First-principles data

[HISS] hexagonal La2O3 in P-3m1, Mn on La's site, net spin 3 μB at charge +1 and 4 μB at charge 0, in a metastable form at charge 0 (remark: one charge is never the lowest (negative U); such values missed their lab check): vertical emission energy if radiative (electron capture at charge +1) = 2.29 eV, vertical photoionization energy (electron release from charge 0) = 5.62 eV
[rev-vdW-DF2] hydroxylated (010) surface of β-Ga₂O₃ with terminal and bridging OH densities of 5.8 and 5.8 nm⁻² respectively, band of the bend of OH bonded to two Ga (the 6th highest in wavenumber of 6 such; 2 modes per cell), 1.4 nm² surface cell (remark: not checked against measurements): infrared intensity (per cell, field normal to the surface) = 7.2 km/mol
[r2SCAN+rVV10] adsorbed CH₄ on hydroxylated alpha-Al₂O₃(0001), 15.3 bridging OH/nm², 0.73 intact molecules per nm²: deformation energy of the surface = 0.00 eV, deformation energy of the adsorbate = 0.00 eV, interaction energy of the deformed adsorbate and surface = -0.17 eV, nonlocal dispersion term of the adsorption energy = -0.10 eV, zero-point energy change on adsorption = 0.03 eV, highest harmonic wavenumber of the adsorbate = 3139 cm-1
[CCSD(T)//ωB97X-D3(BJ)] TeCl₃⁺ + Cl + 2e⁻ channel in electron ionization of gaseous TeCl₄ (remark: not checked against measurements): thermochemical threshold energy at 0 K = 10.22 eV
[DFT (r2SCAN)] amorphous In-Zn oxide (In:Zn = 5:1), O atom (bonded to 4 In; 2.89 Å from the defect) at interstitial H (charge +1; as a hydroxyl; nearest metals In at 2.4 Å, In at 2.5 Å, In at 2.6 Å, In at 2.8 Å and In at 3.3 Å) (remark: such values missed their lab check; a learned potential made the glass): quadrupole coupling C_Q of ¹⁷O = -1.39 MHz, field-gradient asymmetry η = 0.24
[HSE06 on r2SCAN geometries] SiO₂ in P3₁21, #152, alpha-quartz form, loaded perpendicular to (0001), transverse cell dimensions held constant (remark: not checked against measurements; another distortion may set in much earlier): ideal strength in uniaxial strain (estimated at r2SCAN's peak strain) = 63.8 GPa
[hybrid DFT (HSE06)] PbZrO3 in Pbam, Er on Zr's site (remark: this charge state isn't settled): distance from the Er atom to its nearest neighbour, O (charge +3) = 2.22 Å, displacement of the Er atom from the lattice site (charge +3) = 0.08 Å, distance from the Er atom to its nearest neighbour, O (charge -1) = 2.15 Å, displacement of the Er atom from the lattice site (charge -1) = 0.04 Å
[DFT (r2SCAN)] amorphous In-Ga-Zn oxide (In:Ga:Zn = 4:2:3), O atom (bonded to 1 Ga and 3 Zn at 1.94 to 2.11 Å), defect-free, quenched sample 4 (remark: such values missed their lab check; a learned potential made the glass): quadrupole coupling C_Q of ¹⁷O = 3.06 MHz, field-gradient asymmetry η = 0.61
[HSE06 on r2SCAN geometries] amorphous In2O3, O atom (bonded to 4 In at 2.12 to 2.34 Å), defect-free, quenched sample 3 (remark: such values missed their lab check; a learned potential made the glass): quadrupole coupling C_Q of ¹⁷O = 2.38 MHz
[hybrid DFT (HSE06)] rutile GeO2 in P42/mnm, vacancy of O, in its lowest form at each charge (remark: not checked against measurements): lowest principal value of the elastic dipole (positive if it expands the crystal) (charge 0) = -5.4 eV, middle principal value of the elastic dipole (positive if it expands the crystal) (charge 0) = 4.8 eV, highest principal value of the elastic dipole (positive if it expands the crystal) (charge 0) = 5.0 eV
[ωB97M-V/SMD//B3LYP-D4] Ge–O bond cleavage in Ge(OH)₂F-OSiH₃ (a cluster model of SiGe oxide) by HCl in aqueous solution, associative route in 1 M pre-associated etchant with 3 extra explicit solvent waters (remark: this method missed its lab check): gas-phase electronic part of the Gibbs energy barrier at 25 °C = -107.9 kJ/mol, continuum solvation part of the Gibbs energy barrier at 25 °C = 70.6 kJ/mol, zero-point part of the Gibbs energy barrier at 25 °C = 10.3 kJ/mol, thermal enthalpy part of the Gibbs energy barrier at 25 °C = 0.9 kJ/mol, entropic (-TΔS) part of the Gibbs energy barrier at 25 °C = 52.7 kJ/mol
[B2GP-PLYP-D3(BJ)//ωB97X-D3(BJ)] gaseous PFBr⁻, singlet, anion of: bromofluorophosphorus: electronic energy of the triplet relative to the singlet = 0.20 eV
[PBEsol on HSE06 geometries] In-terminated InAs(001)/Al₂O₃ heterostructure, model's 14 O atoms bonded to two Al and one In in the amorphous Al2O3 in a stack (remark: atoms' shifts narrowly missed their lab check; one small model of the interface): mean initial-state O 1s binding-energy shift (relative to the mean line inside the amorphous Al2O3) = 0.30 eV, lowest initial-state O 1s binding-energy shift (relative to the mean line inside the amorphous Al2O3) = -0.11 eV, highest initial-state O 1s binding-energy shift (relative to the mean line inside the amorphous Al2O3) = 0.88 eV
[LAK on r2SCAN geometries] amorphous InGaZnO_x (In/Ga/Zn molar ratio 3/2/1), O atom (bonded to 1 In and 2 Ga at 1.86 to 2.17 Å), defect-free, melt-quenched sample 1 (remark: such values missed their lab check; a learned potential made the glass): quadrupole coupling C_Q of ¹⁷O = 4.89 MHz
[transition-state theory on r2SCAN+rVV10] Si₄O₅N₂ in the amorphous state, reaction Si-N + HF → Si-F + H-N of one molecule with one Si-N bond, single reaction site picked for a low TS: breaking bond 1.62 Å, first shell of attacked Si 4 N, first shell of leaving N 2 Si, angle at leaving atom 142° (remark: not checked against measurements; a learned potential made the glass; the attacked bond doesn't fully break; no tunnelling or back reaction): log10 of the prefactor in s⁻¹ (including the zero-point term, 900 °C) = 12.7
[PBE0-D3(BJ)/SMD//B3LYP-D4 with 12 explicit outer waters] reaction [Ir(NH₃)₅(H₂O)]³⁺ + NH₃ ⇌ [Ir(NH₃)₆]³⁺ + H₂O in aqueous solution (remark: the same calculation in ωB97M-V/SMD missed its lab check; the method's mean absolute error on like measurements is 2.2 log units): log10 of the binding constant at 25 °C = 8.0
[DFT (r2SCAN)] wurtzite Al0.83Sc0.17N with La on 16.7% of the cation sites, stress-free, one quasi-random Al32Sc8La8N48 cell (remark: not checked against measurements): lattice constant a = 3.333 Å, lattice constant c = 5.210 Å
[r2SCAN+rVV10//rev-vdW-DF2] HCHO on the Si-terminated (101̄2) surface of TaSi₂ (remark: the same calculation in rev-vdW-DF2 missed its lab check on binding energies; the surface itself rearranges): harmonic free energy of adsorption at 10 Pa (200 °C) = -0.84 eV, harmonic free energy of adsorption at 10 Pa (300 °C) = -0.57 eV, harmonic free energy of adsorption at 10 Pa (400 °C) = -0.31 eV
[transition-state theory on r2SCAN+rVV10] porous organosilica glass (SiCOH) with Me/Si = 2/3 (simulation cell: Si₂₇C₁₈O₄₅H₅₄), one N2 molecule (remark: not checked against measurements; the glass is a bond-switching model; may be far too high, as there is hardly a barrier; uncertain by an order of magnitude or more; a real film may be far more permeable; in some cells a lower path may be missing, or the top is approximate, as no saddle converged, or what the saddle joins is unconfirmed): log10 of the permeability in mol/(m s Pa) (dilute gas, 25 °C, median over 5 cells) = -11.4, log10 of the permeability in mol/(m s Pa) (dilute gas, 200 °C, median over 5 cells) = -11.8, log10 of the permeability in mol/(m s Pa) (dilute gas, 400 °C, median over 5 cells) = -12.1
[HSEsol] InGaZnO4 in P2/m, F on O's site next to Li on Zn's site, with its cations ordered, in its lowest form at each charge (remark: the supercell may bias an open shell's anisotropy; not checked against measurements): slope of the formation energy with tensile biaxial strain in the (001) plane (charge +2, Fermi level at the valence band top) = 62 meV/%, slope of the formation energy with tensile strain under uniaxial stress along [100] (charge +2, Fermi level at the valence band top) = -5 meV/%
[r2SCAN-D4//ωB97X-D3(BJ)] gaseous Te(vinyl)2, name: divinyltellurium (remark: not checked against measurements): vertical ionization energy = 7.63 eV, adiabatic ionization energy = 7.45 eV
[ωB97M-V/SMD//B3LYP-D4] first intermediate in the aqueous cleavage of the Si-N bond of Si(NHSiH3)2(OH)-NHSiH3 (a cluster model of silicon nitride) by H3PO4 with H3O⁺, 3 further explicit waters, etchant at 1 mol/L, its parts already together, associative path; at this point: adduct: Si-N Wiberg bond order (bond to the leaving group) = 0.81, intrinsic atomic orbital charge on the central Si = 1.75 e, intrinsic atomic orbital charge on the leaving N = -1.17 e
[r2SCAN+rVV10] clean (110) facet of W, tris(dimethylamino)silane adsorbed on a full inhibitor layer of (dimethylamino)trimethylsilane (bound by SiMe3(NMe2) → SiC5H14N* + ½ H2; 2.0 per nm²), surface cell area 1.48 nm² (remark: not checked against measurements): molecular adsorption energy (negative if bound) = -0.62 eV
[optB88-vdW//rev-vdW-DF2] reaction Mo(CH2CHCH2)Cp(CO)2* + H* → MoCp(CO)2* + CH3CHCH2* on Mo(321) (remark: the same calculation in rev-vdW-DF2 missed its lab check; the saddle is only one stage's, and another may be higher; a lower path, on which other bonds change too, may exist; the barrier may be far too high, as the path may not begin at the reactant's lowest pose; DFT didn't follow the whole path): activation barrier from the separately adsorbed reactants = 1.84 eV